DFT results

Task: estimate the optB86b-vdW result for trifluorosilane in Cmm2, #35.
Answer: ρ_calc 1.86 g/cm³